Calculated properties

## CSe2 (P42/mnm), at 1 GPa
r2SCAN+D3(BJ) results
enthalpy difference with respect to the R3̄c structure: 15.03 meV atom⁻¹